| Compound | Space group | Theory | Orbital magnetic moment of vanadium with spins along the b axis [μ_B] | Orbital magnetic moment of tellurium with spins along the b axis [μ_B] | Orbital magnetic moment of iodine with spins along the b axis [μ_B] | Orbital magnetic moment of vanadium with spins along [1 0 0.23] [μ_B] | Orbital magnetic moment of iodine with spins along [1 0 0.23] [μ_B] |
|---|---|---|---|---|---|---|---|
| VTeI | P21/m | r2SCAN with spin–orbit coupling | -0.017 | 0.031 | 0.014 | 0.001 | 0.012 |